Computed values

[r2SCAN+rVV10] a-GeSe, reaction Ge-Se + HF → Ge-F + H-Se of one molecule with one Ge-Se bond, at one typical 2.4 Å bond of the attacked GeSe4 unit, leaving Se shared by 2 Ge with a bond angle of 98°, molecule adjacent prior to reaction (remark: a learned potential made the glass): Ge–Se distance (attacked atom to leaving atom) = 2.41 Å, r(Ge_attacked–F_molecule) = 4.05 Å, separation between the incoming molecule's F and the transferred H = 0.96 Å, distance between the leaving-group selenium and the transferring hydrogen = 2.19 Å